Calculated properties

* Ni2SbPS6 (P31m), sheet, 1 layer: rev-vdW-DF2 cleavage energy Ecl 0.38 J/m2
* In2TeSe (R3m), isolated sheet, layer count 1: MACE-MPA-0+D3(BJ) (machine-learned potential) cleavage energy Ecl 0.30 J/m2